Q: What does harmonic transition-state theory on rev-vdW-DF2 give for the reaction Ir(EtCp)(chd)* → Ir(cyclo[CH2CHCHCHCHCH])(EtCp)* + H* on Ir(111) precovered with 7.4 O per nm² (1.61 nm² cell, chd: 1,3-cyclohexadiene) (remark: this method missed its lab check on clean surfaces' barriers; includes a transfer of charge that depends on the cell, and is probably overstated; an adsorbed state may be short-lived; may be too fast, as any rise to the separated fragments isn't counted)?
A: The log10 of the forward rate coefficient in s⁻¹ at 200 °C is 8.4, the log10 of the forward rate coefficient in s⁻¹ at 300 °C is 9.1 and the log10 of the forward rate coefficient in s⁻¹ at 400 °C is 9.6.